First-principles data

At the r2SCAN+rVV10 level, CaSnTe2 (C2/c) shows a shear modulus G of 26 GPa and a Young's modulus of 66 GPa. According to r2SCAN, MgNb2O4 (Pbcn, no. 60) has an electronic part of the relative permittivity (εel) of 8.18, a lowest optical phonon frequency at Γ of 72 cm^-1 and a highest Γ-point phonon frequency including LO–TO splitting of 735 cm^-1. According to r2SCAN, LaGaN2 (Cmcm, no. 63) has a magnetization M of 0.00 μ_B/atom. According to r2SCAN, Nb4As3N (P63/mmc) has a shear modulus G of 95 GPa and a Young's modulus of 243 GPa.